Simulation summary

r²SCAN gives the Σ5 (430)/(100)[001] asymmetric tilt grain boundary in bcc Mo (remark: not checked against measurements) a W_sep of 4.58 J/m2.
ωB97M-V//r2SCAN+rVV10 gives Mo(CO)6 adsorbed on a full inhibitor layer of CF3COOH (bound by CF3COOH + OH* → C2O2F3* + H2O; 3.4 per nm²), less one molecule per cell, on a-SiO2 with a surface OH coverage of 4.1 per nm² (1.45 nm² surface unit cell) (remark: not checked against measurements; one patch of a glass that a learned potential made; the slab has a lower form) an energy of molecular adsorption, with negative values meaning bound of -0.69 eV.
B2GP-PLYP-D3(BJ)//ωB97X-D3(BJ) predicts that gaseous c-C5F8 (name: octafluorocyclopentene) (remark: not checked against measurements) has an anion vertical electron detachment energy (VEDE) of 2.21 eV.
optB88-vdW//rev-vdW-DF2 predicts that CH2C* → CHC* + H* on the Si-terminated CoSi2(111) surface (remark: the same calculation in rev-vdW-DF2 missed its lab check) has a forward activation barrier from the adsorbed reactant of 1.19 eV.
HSE gives C_S in free-standing monolayer 1T-HfS2 (remark: the same atoms are lower as another defect; one charge is never the lowest in HSE06 (negative U); such values missed their lab check) a (0/−) CTL above the VBM of 1.37 eV, a (0/−) CTL below the CBM of 0.81 eV and a charge-state transition energy E(0/-1) on the absolute vacuum scale of -5.68 eV.
HSE predicts that titanium at the copper position (Ti_{Cu}) in cuprite (Cu2O) (remark: spin-orbit coupling matters here, and is left out; less sure for a partly filled d or f shell; this method missed its lab check) has a (2+/+) CTL above the VBM of 0.47 eV and a (2+/+) CTL below the CBM of 1.56 eV.
detailed balance with unit sticking on optB88-vdW//rev-vdW-DF2 predicts that Hhfac adsorbed on Rh(211) (Hhfac: hexafluoroacetylacetone (enol)) (remark: the same calculation in rev-vdW-DF2 missed its lab check on binding energies) has a common logarithm of the desorption rate coefficient k_des in s⁻¹ at 200 °C of -4.5, a common logarithm of the desorption rate coefficient k_des in s⁻¹ at 300 °C of -0.5 and a common logarithm of the desorption rate coefficient k_des in s⁻¹ at 400 °C of 2.4.
harmonic transition-state theory on rev-vdW-DF2 predicts that the reaction AlH(N(CH3)2)2* → Al(N(CH3)2)2* + H* on Al/Ni-terminated NiAl(110) (remark: this method missed its lab check on barriers) has a log₁₀ of the forward rate constant kf (s⁻¹) at 200 °C of 12.7, a log₁₀ of the forward rate constant kf (s⁻¹) at 300 °C of 13.1, a log₁₀ of the forward rate constant kf (s⁻¹) at 400 °C of 13.1, a log10 of the reverse rate constant in s⁻¹ at 300 °C, per site at unit coverages of 12.4 and a log10 of the probability of reaction per surface impingement from the gas at 300 °C of 0.0.
r²SCAN predicts that vanadium at the hafnium position in monoclinic HfO2 (μ_tot(q = -1) = 2 μB, μ_tot(q = -2) = 3 μB) (remark: from an extrapolated curve; such barriers missed their lab check, and real ones can be far lower) has a classical e⁻ capture barrier (CCD curve crossing, q_initial = -1) of 0.03 eV and a Marcus-theory energy barrier to electron capture, initial charge -1 of 0.03 eV.
rev-vdW-DF2 on r2SCAN+rVV10 geometries gives the reaction Si-N + H2O → Si-OH + H-N of one molecule with one Si-N bond in Si-rich hydrogenated amorphous silicon nitride (a-SiN:H, 13 at.% H, Si52N56H16 supercell) (at one 1.75 Å bond picked for a low transition state, with the attacked Si bonded to 3 N and 1 Si, and the leaving N to 1 H and 2 Si at angles of 109° and 123° to the bond) (remark: the same calculation in r2SCAN+rVV10 missed its lab check on reaction energies; the glass is a bond-switching model; the attacked bond doesn't fully break) a reaction energy ΔE referenced to the isolated molecule and the bare glass, negative if favorable of -0.99 eV.
LDA gives vacancy-compensated Al-doped Hf0.5Zr0.5O2 (monoclinic, P21/c) with 6.25% Al on cation sites and 1.56% vacancies on O sites (cell and ions relaxed to zero stress, single Hf15Zr15Al2O63 SQS cell) (remark: not checked against measurements) an average high-frequency dielectric constant ε∞ of 5.02.
r²SCAN predicts that a W atom (bonded to 1 O at 2.18 Å, 10 W at 2.65 to 3.22 Å and 1 Hf at 3.69 Å; in the electrode's outer plane) in a stack of W/a-HfO2/W junction with (110)-oriented electrodes (remark: one small model of the interface; the stack has a lower, rebuilt form) has a net atomic charge of W from Bader analysis of the ground state of 0.24 e.
r2SCAN on HSE06 geometries predicts that Ge on Ga's site next to a vacancy of Ga in β-Ga2O3 (C2/m) (charge -1, spin 1/2, on the Ga site with 4 O at a mean 1.84 Å and the Ga site with 4 O at a mean 1.84 Å, about Cs symmetry, nucleus: O with 3 Ga at 1.84 to 1.96 Å, 2.47 Å from the atom with the most spin) (remark: this charge is never the stable one; in a test radical the isotropic part was over 25% off the all-electron value) has a ¹⁷O Fermi contact term of -9.35 MHz and a ¹⁷O anisotropic HFCC A_aniso (A∥ = A_iso + 2A_aniso) of -9.81 MHz.
ωB97X-D3(BJ) gives gaseous ICN⁺ (doublet, cation of: cyanogen iodide) an energy of zero-point vibrations of 0.201 eV.
r2SCAN-D4//ωB97X-D3(BJ) gives the gas-phase dissociation BEt2Cl → BEtCl + C2H5 (remark: not checked against measurements) a bond cleavage energy at 0 K of 3.95 eV.
PBEsol on HSE06 geometries predicts that P on Si's site in beta-Si3N4 (P63/m) (charge -2, spin 1/2, about C1 symmetry, nucleus: Si with 4 N at 1.72 to 1.75 Å, 2.59 Å from the atom with the most spin) (remark: this charge is never the stable one) has an atomic spin population (Voronoi partitioning) of 0.046 electrons.
B2GP-PLYP-D3(BJ)//ωB97X-D3(BJ) predicts that the gas-phase ion-pair formation e⁻ + SnCl4(PMe3) → SnCl3(PMe3)⁺ + Cl⁻ + e⁻ (remark: not checked against measurements) has a thermochemical threshold at 0 K of 6.05 eV.
rev-vdW-DF2 gives the CH3C(CH)NC(CH3)NC(CH2)CH2 + O → CH3C(C)NC(CH3)NC(CH2)CH2 + OH reaction with all species adsorbed on Cu(111) (remark: this method missed its lab check) a ΔE‡ from the separately adsorbed reactants of 1.28 eV.
HSE06 on r2SCAN geometries gives an O atom (bonded to 1 In, 1 Ga and 1 Zn at 1.85 to 2.11 Å) in a-InGaZnO4 (low density, 4.75 g/cc) (pristine structure from quench run 4) (remark: such values missed their lab check; a learned potential made the glass) a ¹⁷O QCC (C_Q) of 3.22 MHz.
r2SCAN+rVV10 gives zinc blende Al0.75Sc0.25N with P on 8.33% of the anion sites (cell and ions relaxed to zero stress, single Al36Sc12P4N44 SQS cell) an effective coordination number (ECN) of P of 4.0 and an average bond distance of P to its bonded neighbors of 2.300 Å.
RPBE on rescaled r2SCAN geometries predicts that TiN (Fm-3m) (remark: not checked against measurements) has a bulk ballistic conductance per unit area along [011] at 300 K of 1.23 ×10¹⁵ S/m².
transition-state theory on rev-vdW-DF2//r2SCAN+rVV10 gives the etch step (*Si)2CCl2 + HCl(g) → (*Si)CHCl2 + *SiCl (HCl breaking the C-Si back bond; once the site has reacted with 1 Cl2; C in place of the reacting Si atom) on silicon (100) surface in the 2×1 reconstruction with one chlorine atom at each end of every dimer (1.18 nm² supercell) (remark: r2SCAN+rVV10 missed its lab check on barriers; a lower path may exist; includes the strain of a crowded layer) a log₁₀[r(1 Torr, 25 °C)/s⁻¹] for reaction from the gas phase (r per free site) of -28.4, a log₁₀[r(1 Torr, 250 °C)/s⁻¹] for reaction from the gas phase (r per free site) of -14.9, a log₁₀[r(1 Torr, 600 °C)/s⁻¹] for reaction from the gas phase (r per free site) of -7.6, a log10 of the rate constant in s⁻¹ for reaction from the adsorbed state at 25 °C of -22.7 and a log10 of the rate constant in s⁻¹ for reaction from the adsorbed state at 250 °C of -8.5.
transition-state theory on r2SCAN+rVV10 gives the reaction O-H* + HfCp2Me2 → O-Hf(C5H5)Me2* + CpH (HfCp2Me2 = bis(cyclopentadienyl)dimethylhafnium) on a-MoO3 with 4.1 OH/nm² (Mo native oxide model) (supercell area 1.46 nm², p_gas = 10 Pa) (remark: this method missed its lab check on sticking probabilities; an upper limit; from a constrained structure, not a true saddle; one patch of a glass that a learned potential made; with estimated vibrations) a log10 of the first-order pre-exponential factor for reaction of the adsorbed species in s⁻¹ at 250 °C of 12.3 and a log10(k/s⁻¹) from the adsorbed state at 250 °C of 1.7.
DLPNO-CCSD(T)/CBS//B3LYP-D4 plus ωB97M-V/SMD solvation predicts that Si-Si bond cleavage in Si(SiH3)(OH)F-SiH3 (a cluster model of silicon) by OH⁻ in aqueous solution (associative attack at 1 molar etchant, with 3 more water molecules included explicitly) (remark: this method missed its lab check; the change with temperature is unreliable) has a log10 of the Eyring rate constant per bond (s⁻¹) at 80 °C and 1 M etchant of 4.8.
r2SCAN+rVV10 predicts that polar orthorhombic (Pca21) ZrO2 ((011) film at -2% biaxial strain, single domain, axis 1 the long one and 3 along the polarization as counted from fluorite) (remark: not checked against measurements) has an elastic stiffness constant C11 of 435 GPa, an elastic stiffness constant C22 of 420 GPa, an elastic stiffness constant C33 of 385 GPa, an elastic stiffness constant C23 of 140 GPa, an elastic stiffness constant C13 of 136 GPa and an elastic stiffness constant C12 of 181 GPa.
r²SCAN predicts that fluorine incorporated in place of oxygen in an amorphous In-Zn-O network (In-to-Zn ratio of 1 to 1) (+1 charge state, F as fluoride coordinated to one Zn (2.07 Å) and two In (2.17, 2.26 Å)) (remark: a learned potential made the glass) has a maximum harmonic wavenumber ν̃_max of the defect atoms, host held fixed of 404 cm⁻¹ and a net charge on that F (Bader partitioning) of -0.81 e.
LAK on r2SCAN geometries predicts that a Zn atom (bonded to 4 O; 3.76 Å from the defect) at interstitial H (charge +1; as a hydroxyl; nearest metals Zn at 2.3 Å, Zn at 2.4 Å, Zn at 2.5 Å, Zn at 2.8 Å and Zn at 3.2 Å) in non-crystalline Ga-Zn oxide of metal composition Ga:Zn = 1:1 (remark: such values missed their lab check; a learned potential made the glass; the sign means little, as η is near 1) has a ⁶⁷Zn quadrupole coupling constant (C_Q) of -13.0 MHz.
r²SCAN predicts that InP (F-43m) with Sn on 6.25% of the In sites (1.2×10²¹ cm⁻³) (periodic array of neutral dopants, at the undoped r2SCAN+rVV10 lattice, no spin-orbit coupling) (remark: not checked against measurements) has a ΔEV on doping (host-core aligned) of -0.061 eV, a spectral weight PKm(k) of the valence band edge state of 99 %, a projection of the VBM state onto Sn of 1.0 %, a doping-induced conduction band edge shift (aligned at the host cores) of -0.177 eV, an unfolded spectral weight of the conduction band minimum of 93 % and a Sn character at the bottom of the conduction band of 5.8 %.
GGA-PBEsol gives w-Al0.75Sc0.25N:(Hf,C) with Hf substituting 2.08% of cations and C substituting 2.08% of anions (cell and ions relaxed to zero stress, single Al35Sc12HfCN47 SQS cell) a c-axis longitudinal acoustic velocity with piezoelectric stiffening of 8.62 km s⁻¹.
ωB97M-V//ωB97X-D3(BJ) predicts that the gas-phase dissociative ionization e⁻ + RhMe(CO)4 → RhMe(CO)3 + CO⁺ + 2 e⁻ (remark: not checked against measurements) has a thermochemical threshold at 0 K of 14.66 eV.
PBEsol on rescaled r2SCAN geometries predicts that an isolated 1.1 nm thick (100) slab of cubic CoSi (P213) (20 layers of atoms, each face ending in cobalt and silicon, cut 0.87 Å above the Co/Si layer beneath) (remark: functionals differ widely on its moments) has an electronic density of states at the Fermi energy, N(EF) of 0.649 states/(eV atom).
HISS gives a Ga vacancy near the interface of amorphous SiO2 on amorphous InGaZnO4 (model 2) (d_int = 2.4 Å (in a-InGaZnO4, from interface #1)) (remark: one site in one model; a metastable level in HSE06; the defect moves or rebonds away from this site; includes a wider rearrangement of the stack; the same calculation in HSE06 missed its lab check) an ε(+1/0) − E_VBM, a-InGaZnO4 of 2.45 eV, an ε(0/-1) − E_VBM, a-InGaZnO4 of 2.23 eV and an ε(-2/-3) − E_VBM, a-InGaZnO4 of 1.86 eV.